Calculated properties

compound; space group; method; average Sb-site bond length (4 nearest neighbors) [Å]
SbGa2AlN4; Pm; LDA; 2.231
ordered InSb0.2As0.8; Cm; PBE; 2.834